Task: estimate the r2SCAN result for an O atom (of a hydroxyl; neighbours Zn at 1.99 Å (which has 4 O), Zn at 2.04 Å (6 O), In at 2.15 Å (6 O); H at 1.007 Å; 1.01 Å from the defect) at interstitial H (charge +1; as a hydroxyl; nearest metals Zn at 2.3 Å, Zn at 2.3 Å, Zn at 2.6 Å, Zn at 2.6 Å and In at 2.8 Å) in amorphous InGaZnO4 (a-InGaZnO4) (remark: not checked against measurements; a learned potential made the glass; without the cell's charged background, about 0.2 eV higher per unit of positive charge; with the core hole its sign may differ).
Answer: initial-state O 1s core-level binding energy shift relative to the O average in the defect-free film 0.39 eV and initial-state chemical shift of the O 1s XPS binding energy from the same atom's defect-free value 0.85 eV

Q: What does rev-vdW-DF2//r²SCAN+rVV10 give for Si2Cl6 adsorbed on dried amorphous SiO2, with strained, exposed Si and 1.4 free OH per nm² (coverage 0.69 per nm², intact) (remark: the same calculation in r2SCAN+rVV10 missed its lab check; one small patch, and a learned potential made the glass; the surface is metastable, as it has a lower form; at best metastable, as a reacted form is lower in r2SCAN+rVV10)?
A: The adsorbate binding energy E_b (more negative = stronger binding) is -0.66 eV.

Q: What does one-shot HSE06 on r²SCAN+rVV10 orbitals and geometries give for an unsupported (112) nanosheet comprising 16 cationic layers of t-HfO2 (P42/nmc) (indexed on a 3.6 × 3.6 × 5.2 Å cell, bare, held to its symmetry) (remark: not checked against measurements; keeps its phase only while its symmetry is held)?
A: The γ_surf (mean of both faces) is 1.70 J/m² and the ΔE vs. bulk monoclinic (P21/c) is 395.9 meV per cation.

Task: estimate the RPBE//r²SCAN+rVV10 result for the reaction HF(g) → F(surface) + 1/2 H2(g) on Ru(0001) with O preadsorbed in 25% of the hcp hollows (2×2) after an uptake of 23.8 × 10¹⁴ F atoms/cm² (1.01 nm² cell) (remark: r2SCAN+rVV10 missed its lab check; a rebuilt layer, which a real surface needn't reach).
Answer: mean energy change of the reaction on going from zero to this coverage 0.62 eV

Task: estimate the transition-state theory on rev-vdW-DF2//r²SCAN+rVV10 result for the reaction O-[C3H9Si]* + HfCl4 → O-HfCl3* + [C3H9Si]Cl at a full inhibitor layer of (dimethylamino)trimethylsilane (bound by SiMe3(NMe2) + H* → SiC3H9* + C2H7N; 2.7 per nm²) on amorphous Al2O3 with 7.2×10¹⁴ OH/cm² (1.11 nm² cell, gas at 10 Pa) (remark: not checked against measurements; one patch of a glass that a learned potential made; the slab has a lower form; with estimated vibrations).
Answer: base-10 logarithm of the per-site net rate in s⁻¹ at 150 °C, assuming no competing reactions -9.1, base-10 logarithm of the per-site net rate in s⁻¹ at 250 °C, assuming no competing reactions -7.7 and base-10 logarithm of the per-site net rate in s⁻¹ at 350 °C, assuming no competing reactions -6.7